First-principles data

[HSE06 + SOC] monoclinic BiCdSe2I [C2/m]: intrinsic S(900 K) along the σ_max axis = -603 uV/K, Seebeck coeff. (intrinsic, 2nd most conductive direction, 900 K) = 489 uV/K, Seebeck coefficient S of the undoped material at 900 K along the principal axis of lowest conductivity = 197 uV/K
[HSE06 + SOC] CrB-type NbB [Cmcm]: a-axis Seebeck coefficient α_a (undoped, T = 300 K) = -9 uV/K, a-axis Seebeck coefficient α_a (undoped, T = 600 K) = -17 uV/K, a-axis Seebeck coefficient α_a (undoped, T = 900 K) = -24 uV/K, undoped thermopower at 300 K with ∇T along b = -14 uV/K, undoped thermopower at 600 K with ∇T along b = -27 uV/K, undoped thermopower at 900 K with ∇T along b = -37 uV/K
[HSE06 + SOC] monoclinic Mg3Zr2TiN6 [C2/m]: intrinsic S(900 K) along the σ_max axis = -422 uV/K, Seebeck coeff. (intrinsic, 2nd most conductive direction, 900 K) = -346 uV/K, Seebeck coefficient S of the undoped material at 900 K along the principal axis of lowest conductivity = -313 uV/K
[r²SCAN + SOC] SbSeI [Pnma] (remark: The undoped crystal's own electrons and holes change the coefficient by 10 μV/K or more up to 10¹⁸ per cm³ at 900 K, and the second set's often at heavier doping and lower temperature too. Those values hang on the gap, and on giving electrons and holes the same relaxation time. r2SCAN usually makes a gap too narrow. HSE06 gives these bands a gap of 1.81 eV): thermoelectric power of the undoped crystal at 900 K = -493 uV/K
[HSE06 + SOC] rhombohedral AgAuF6 [R-3]: a-axis Seebeck coefficient α_a (undoped, T = 900 K) = 228 uV/K, Seebeck tensor component S_cc at 900 K without doping = 119 uV/K
[r²SCAN + SOC] anatase-type TaON: a-axis Seebeck coefficient α_a (undoped, T = 900 K) = -346 uV/K, Seebeck tensor component S_cc at 900 K without doping = 333 uV/K
[r²SCAN + SOC] orthorhombic Tb3WB7 [Cmcm] (remark: The undoped crystal's own electrons and holes change the coefficient by 10 μV/K or more up to 10²¹ per cm³ at 300 K, up to 10²¹ at 600 K and up to 10²¹ at 900 K, and the second set's often at heavier doping and lower temperature too. Those values, of which some even have their sign reversed, hang on the overlap, and on giving electrons and holes the same relaxation time. r2SCAN can close a real gap. In the DFT code and without spin-orbit coupling, HSE06 gives these bands no gap): thermoelectric power of the undoped crystal at 300 K = -14 uV/K, thermoelectric power of the undoped crystal at 600 K = 0 uV/K, thermoelectric power of the undoped crystal at 900 K = 0 uV/K
[HSE06 + SOC] orthorhombic Y3Pd2Si3 [Cmcm]: thermoelectric power of the undoped crystal at 300 K = 3 uV/K, thermoelectric power of the undoped crystal at 600 K = 6 uV/K, thermoelectric power of the undoped crystal at 900 K = 11 uV/K